{"compound": "cubic LaYMn2Al6", "space_group": "Fm-3m", "method": "WC", "N(E) within ~0.2 eV of E_F [states/eV per atom]": 0.380}
{"compound": "rhombohedral AgNi8In3", "space_group": "R3m", "system": "at 5 GPa", "method": "PBEsol", "N(E) within ~0.4 eV of E_F [states/eV per atom]": 1.042}
{"compound": "tetragonal Mg2ScZn", "space_group": "I4/mmm", "method": "LDA", "theoretical band gap [eV]": 0.0}
{"compound": "orthorhombic MgNiGaO4", "space_group": "Imma", "method": "r2SCAN", "power reflection coefficient at 589 nm [%]": 19.04, "refractive index at 589 nm": 2.315, "imaginary refractive index (589 nm)": 0.670, "refractive index at 193 nm": 1.303, "imaginary refractive index (193 nm)": 0.628}